First-principles data

crystal, space group, theory, result
Na2Hf2Sb2O, I4/mmm, r2SCAN, density 6.97 g/cm³; cohesive energy 4.54 eV/atom; states at Fermi level 0.417 per eV per atom
LiIn2S4, Fd-3m, LDA, density 4.18 g/cm³; energy above competing phases 135 meV/atom; states at Fermi level 0.94 per eV per atom
Y4C12P3, P-3m1, rev-vdW-DF2, density 3.77 g/cm³; energy above competing phases 33 meV/atom; states at Fermi level 0.20 per eV per atom
Na6Ho8O12(O2)3, P21/c, r2SCAN0, density 6.83 g/cm³; energy above competing phases 102 meV/atom